At the PBEsol level, MgCd3S2Se2 in P3m1 shows a hole mass (harmonic mean over directions) of 0.342 m_e, a shear modulus (Hill average) of 15.77 GPa, a Young's modulus (Hill average) of 43.22 GPa, an elastic constant C11 of 78.13 GPa and an elastic constant C12 of 47.47 GPa.
At the PBE level, SrPbTi$_{2}$O$_{6}$ in #225 (remark: doubtful) shows a hole mass (harmonic mean over directions) of 1.019 m_e.
According to GLLB-SC, InAlS$_{3}$ in #161 has a hole mass (harmonic mean over directions) of 0.722 m_e.
According to PBE, Zr6SiGeO16 in C2 has a hole mass (harmonic mean over directions) of 2.142 m_e.